formula  space group  functional  DOS at the Fermi level [per eV per atom]
NaSr₂  I4/mmm, no. 139  DFT-r2SCAN  0.75